crystal	space group	functional	remark	mixing enthalpy with respect to I4/mmm RuCu₄Au₄ and I4/mmm RuCo₄Cu₄ [meV per atom]
RuCoCu₄Au₃	Imm2	r²SCAN	doubtful: the cell and its end members may not have kept one structure	10.32